Simulation summary

cubic iron beryllium silicide (FeBe$_{4}$Si) (F$\bar{4}$3m); DFT-r2SCAN; G-modulus: 176 GPa; elastic modulus (E): 401 GPa
goethite (FeO(OH)) (Pnma); r2SCAN+U; G-modulus: 71 GPa; elastic modulus (E): 178 GPa